First-principles data

Compound & Symmetry & System & Method & Result \\
\hline
Zr$_{3}$TiS$_{8}$ & - & two-dimensional (2D) nanosheet & r²SCAN & formation energy from the elements -1.71 eV/atom \\
YbZnS$_{2}$ & R$\bar{3}$m & pressurized to 4 GPa & PBE & change in cell volume -4.790 % \\